* KZnAs [P6₃/mmc, no. 194]: HSE06 hybrid DFT formation energy -0.55 eV per atom
* ordered Ga₀.₇₅Al₀.₂₅N [P6₃mc, no. 186]: HSE06 hybrid DFT volume 11.1 Å³ per atom
* TiNbRu₂ (111) [P4/mmm, no. 123]: GGA-PBEsol surface energy 2.74 J/m²
* MgAs₄ [P4₁2₁2, no. 92], temperature: 900, bands: hse06, carriers: electrons, doping: 19: AMSET without the carriers' screening of phonons (r2SCAN's bands fitted to HSE06's, with spin-orbit coupling) mobility of electrons at 900 K by AMSET 16 cm²/(V s), mobility of electrons at 900 K by AMSET along the second-best axis 18 cm²/(V s), share of polar phonons in the pure crystal's scattering of electrons at 900 K 95 %, rate at which polar phonons scatter electrons in the pure crystal at 900 K 83.0 per ps, mobility with 10¹⁹ electrons per cm³ at 900 K by AMSET 13 cm²/(V s), conductivity with 10¹⁹ electrons per cm³ at 900 K by AMSET 22 S/cm
* Ca₂LaTaO₆ (001) [P2₁, no. 4]: r2SCAN meta-GGA surface energy 1.20 J/m²
* YNiSb [P6₃mc, no. 186]: r2SCAN meta-GGA formation energy -0.96 eV per atom
* K₂CuVSe₂S₂ [P-1, no. 2]: r2SCAN meta-GGA formation energy -1.13 eV per atom
* W₅Si₃Te₃Se₇S₆ [Pm, no. 6], gap: HSE06, wavelength: 589, thickness: 500: an independent-particle absorption spectrum (r2SCAN+rVV10, shifted to HSE06's gap) calculated height of the onset of absorption above the band gap 0.01 eV, refractive index at 589 nm 3.34, birefringence at 589 nm 1.022
* MgBe₁₃Te₁₄ (11-20) [P3, no. 143]: r2SCAN meta-GGA surface energy 0.38 J/m²
* Zn₂AsI [I-42d, no. 122], carriers: holes, per-atom: 0.05: GGA-PBEsol superconducting temperature with 0.05 holes per atom 0.6 K, superconducting temperature by anisotropic theory with 0.05 holes per atom 0.7 K, electron-phonon coupling λ with 0.05 holes per atom 0.45, logarithmic mean energy of the phonons that couple with 0.05 holes per atom 8.6 meV
* HgGeS [P2₁/m, no. 11], temperature: 600, bands: hse06, doping: 20: Boltzmann transport at a constant relaxation time (r2SCAN's bands fitted to HSE06's, with spin-orbit coupling) Seebeck coefficient with 10²⁰ electrons per cm³ at 600 K from the bands alone -123 μV/K, conductivity mass with 10²⁰ electrons per cm³ at 600 K 0.14 mₑ, complexity factor with 10²⁰ electrons per cm³ at 600 K 7.7, peak power factor with electrons at 600 K for 10 fs 36.1 μW/(cm K²), peak power factor with electrons at 600 K for 10 fs along the best axis 71.7 μW/(cm K²), ratio of the best axis's peak power factor with electrons at 600 K to the worst axis's at that doping 5.7
* Ta₉Ir₈AuGa₂Ge₇ [Imm2, no. 44]: Boltzmann equation in r2SCAN ratio of the best direction's lattice thermal conductivity to the worst's at 300 K by the Boltzmann equation in r2SCAN 1.40, lattice thermal conductivity in its worst direction at 300 K by the Boltzmann equation in r2SCAN 17.17 W/(m K), mean width of the phonons, as a share of their frequency, at 300 K by the Boltzmann equation in r2SCAN 0.20 %, mean lattice thermal conductivity in r2SCAN at 300 K 19.5 W/(m K)
* ordered Hg₀.₃₇₅Cd₀.₃₇₅Zn₀.₂₅S [R3m, no. 160]: r2SCAN+rVV10 density 5.82 g/cm³, energy above competing phases 27 meV/atom, cohesive energy 2.74 eV/atom
* InSb₃O₆ [I-42m, no. 121]: r2SCAN+rVV10 volume 15.1 Å³ per atom
* MgBeO2 [I-42d]: r2SCAN meta-GGA bulk modulus 164 GPa
* Ti₃Al₇C₂ [P-3m1, no. 164]: r2SCAN meta-GGA volume 14.7 Å³ per atom
* B3 BeTe, temperature: 300: Boltzmann equation in the hybrid HSE06 mean lattice thermal conductivity at 300 K by the Boltzmann equation in HSE06 87.28 W/(m K), lattice thermal conductivity in its worst direction at 300 K by the Boltzmann equation in HSE06 87.28 W/(m K), ratio of the best direction's lattice thermal conductivity to the worst's at 300 K by the Boltzmann equation in HSE06 1.00, mean width of the phonons, as a share of their frequency, at 300 K by the Boltzmann equation in HSE06 0.18 %, share of the lattice thermal conductivity that is tunnelling between modes at 300 K by the Boltzmann equation in HSE06 0.24 %
* Cs₂GaSb₂ [Pnma, no. 62]: r2SCAN+rVV10 bulk modulus 17 GPa
* Ta2V4O9 [Pbcn]: r2SCAN+U magnetic moment 0.00 μB per atom
* kyanite (Al2SiO5) [P-1]: r2SCAN meta-GGA static dielectric constant 8.1; vs observed: static permittivity 7.8 (kyanite, at 1 MHz)
* ordered Cd₀.₂₅Zn₀.₇₅CN₂ [C2, no. 5]: HSE06 hybrid DFT calculated least direct gap 4.80 eV
* KMnHTe [P3m1]: r2SCAN+rVV10 formation energy -0.61 eV per atom
* HgZn₂AsI₃ [Pmm2, no. 25]: DD-r2SCANH with spin-orbit coupling excess of the least direct gap over the band gap by DD-r2SCANH 0.02 eV
* VCr₂MnAl (11-26) [R3m, no. 160]: r2SCAN meta-GGA (remark: may be polar) surface energy 2.44 J/m²